First-principles data

ZnB2O4 (112) surface (space group #82)
functional: r2SCAN
γ_surf: 1.27 J/m^2

orthorhombic Mo3Sc2O12
functional: r2SCAN+U
ΔH_f: -2.57 eV per atom

Mg12As3N5 (space group Ia-3d)
functional: r2SCAN+rVV10
modulus of elasticity in shear: 53 GPa
tensile modulus: 130 GPa

Fe3MnGeTe2Br2 (space group #156)
functional: r2SCAN
remark: the magnetic order is undecided
maximum atomic magnetic moment μ_max: 4.56 μB
magnetisation μ_0M: 0.11 T
absolute value of the spin polarization at E_F: 50 %
magnetic energy difference ΔE = E_other − E_FM (lowest-energy other order): 0.0 meV per magnetic atom

Zr26Pd27Sn27 (space group F-43m)
functional: r2SCAN
ΔH_f: -0.81 eV per atom

VMn3N4 (space group #221)
functional: r2SCAN
total magnetic moment per atom: 0.24 μ_B/atom

GaKTe2 (space group #140)
functional: r2SCAN
mass density: 4.63 g/cm3
E_hull (compound itself excluded from the hull): -41 meV/atom
atomisation energy per atom: 2.90 eV per atom

ScBa3Sb3 (space group #64)
functional: HSE06
theoretical E_g (direct): 1.34 eV
theoretical energy gap including spin-orbit interaction: 1.26 eV